{"compound": "Na4MgGe2S6", "space_group": "#5", "method": "r²SCAN", "E_hull [meV atom⁻¹]": 0.0, "cohesive energy of the solid [eV per atom]": 3.57, "volumetric mass density [g cm⁻³]": 2.73}